Simulation summary

[r2SCAN+rVV10] Na3SbO4 (P2/c): calculated least direct gap = 3.09 eV
[HSE] NaInCl3 (No. 146): calculated least direct gap = 3.57 eV, calculated band gap with spin-orbit coupling = 3.43 eV
[HSE] ordered Mg0.5Zn0.5Te (No. 31): calculated least direct gap = 2.70 eV, calculated band gap with spin-orbit coupling = 2.42 eV
[HSE] Zn2AlO2N (No. 36): calculated least direct gap = 3.34 eV
[HSE] delta′-strontium metasilicate: calculated least direct gap = 6.53 eV
[HSE] hexagonal InGaO3: calculated least direct gap = 3.51 eV [lab value: InGaO3 (β-Ga2O3 type, C2/m): band gap 3.3 eV (approximate)]
[r2SCAN+U] CaCrO3 (Pnma): calculated least direct gap = 0.50 eV
[HSE] RbCu5Se3 (No. 51): calculated least direct gap = 0.91 eV